Computed values

DFT-r2SCAN gives orthorhombic IrLaO3 (Pnma) a compression modulus of 202 GPa.
DFT-r2SCAN gives tetragonal RuSrO4 (I41/a) a compression modulus of 73 GPa.
DFT-r2SCAN gives CoZn3 (I4/mmm) a compression modulus of 131 GPa.
DFT-r2SCAN gives orthorhombic Co5Mn6Ge (Cmmm) a compression modulus of 104 GPa.
DFT-r2SCAN predicts that LuNi5 (P6/mmm) has a compression modulus of 172 GPa.
DFT-r2SCAN predicts that LiMgH3 (R3c) has a compression modulus of 41 GPa.
DFT-r2SCAN gives ScNi4Ag (F-43m) a compression modulus of 166 GPa.
DFT-r2SCAN gives orthorhombic GaPdY (Pnma) a compression modulus of 104 GPa.
DFT-r2SCAN gives cubic Laves phase Ni2Sc a compression modulus of 156 GPa.
DFT-r2SCAN predicts that hexagonal PtMg2Si (P63/mmc) has a compression modulus of 108 GPa.
DFT-r2SCAN predicts that TcIr (P-6m2) has a compression modulus of 362 GPa.
In experiments on Al2O3 (R-3c), the bulk modulus is 251 GPa (corundum). r2SCAN+rVV10 gives alpha-Al2O3 a compression modulus of 260 GPa.
r2SCAN+rVV10 gives hexagonal In2SrP2 (P63/mmc) a compression modulus of 59 GPa.
DFT-r2SCAN predicts that NiCd3 (P42/mnm) has a compression modulus of 76 GPa.
r2SCAN+rVV10 gives SrAgP (P63/mmc) a compression modulus of 64 GPa.
DFT-r2SCAN gives hexagonal Ca3As2P (P-62m) a compression modulus of 53 GPa.